O vacancy near the interface of a HfO₂ and SiO₂ bilayer on Si(110), HfO₂ outermost, 0.3 Å on the SiO₂ side of interface 2, the first interface of SiO₂ with HfO₂, site bonded to 1 Hf, 1 Si / HISS (remark: one site in one model; a metastable level in HSE06; includes a wider rearrangement of the stack; the same calculation in HSE06 missed its lab check) / ε(+1/0) − E_VBM, Si 0.74 eV
interstitial H near the interface of nitrided SiO2 on Si(110), z = 5.1 Å into a-SiO₂ (z = 0 at interface 2), nearest bonded atoms 1 O at q = +1 and 1 Si at q = -1 / HISS (remark: one site in one model; a metastable level in HSE06; its depth differs with its charge; the same calculation in HSE06 missed its lab check) / ε(0/-1) − E_VBM, Si 0.12 eV